r2SCAN+rVV10 gives Ra2P2S6 (P31m) (spin polarization neglected) a mean atomic volume of 25.5 A^3/atom.

r2SCANh gives Cu2CdSiTeS3 (Cm) a mean atomic volume of 21.1 A^3/atom.

DFT-r2SCAN predicts that Ba7I2F12 (I4/mmm) has an ε_∞ (r2SCAN) of 2.65.

HSE06, as a correction to r2SCAN+rVV10 gives the CdZnSe2 (100) surface (P-4m2) an ionisation potential at the HSE06 level of 6.18 eV and an electron affinity χ of the lowest-energy surface calculated with HSE06 of 4.26 eV.

DFT-HSE06 predicts that CdAl2SiP4 (Pmn21) has a theoretical smallest valence-to-conduction band separation at the same k-point of 2.64 eV and a theoretical band gap including spin-orbit coupling of 2.41 eV.

r2SCAN+rVV10 gives the V_Cd^{0} defect in Cd4Te3S (R3m) a vacancy-induced change in total magnetic moment of 0.00 μB.

In experiments on CaCl2 (Pnnm), the formation enthalpy is -795 kJ/mol (standard enthalpy, from Born-Haber cycle data). DFT-r2SCAN gives calcium chloride (Pa-3) an enthalpy of formation of -2.71 eV per atom.

DFT-r2SCAN predicts that Ti2TaRe2Ag2 (I4/mmm) has a mean atomic volume of 16.1 A^3/atom.

the study of a defect (r2SCAN+rVV10, against HSE06's band edges) predicts that the H_i defect in W3SeS5 (Cmc21) has an E_form (mid-gap Fermi level, growth conditions favoring the defect) of 2.14 eV.

DFT-r2SCAN predicts that Ti2ReNi2Ga (Cmcm) has a shear modulus μ of 60 GPa and a Young's modulus of 162 GPa.

r2SCAN+rVV10 predicts that Cs3Hf12N16 (R32) has an enthalpy of formation of -1.74 eV per atom.

r2SCAN+U gives Mn4V2O9 (P-3c1) a net spin moment of 0.00 μB/atom.

DFT-r2SCAN gives BaYSnP3 (Cmcm) an enthalpy of formation of -1.03 eV per atom.

DFT-r2SCAN gives Zn2GaO2(BO3) (Pbam) a shear modulus μ of 71 GPa and a Young's modulus of 190 GPa.

DFT-r2SCAN gives Ba3Ca3IrGa2 (P-62m) a theoretical bandgap of 0.00 eV.

r2SCAN+rVV10 predicts that Rb2PrTe2I (P-3m1) (remark: 4f levels left out) has a theoretical bandgap of 1.86 eV.

DFT-r2SCAN gives Mg4Zn3O7 (Cmmm) a bulk modulus B_0 of 178 GPa.

r2SCAN+rVV10 predicts that the RaTaO3 (100) surface (Pm-3m) has a specific surface energy of 1.51 J m-2.

r2SCAN+rVV10 gives Nb4SeS7 (P-3m1) a bulk modulus B_0 of 50 GPa.

r2SCAN+U, scaled to measurement predicts that tricalcium tungstate (P21/c) has an E_em(Mn²⁺) from r²SCAN+U of 1.77 eV.

DFT-r2SCAN predicts that ZrGeSi (Cmcm) has a mean atomic volume of 17.5 A^3/atom.

DFT-r2SCAN gives BaY2Pd3 (Cmcm) an enthalpy of formation of -0.78 eV per atom.

RPBE against the same mixture relaxed again gives BaCoGeO (P4/nmm) (compare: mixture) an E_RPBE(compound) − E_RPBE(competing-phase mixture) of 63 meV per atom.

DFT-r2SCAN gives Y2In4O9 (P63cm) a mean atomic volume of 13.8 A^3/atom.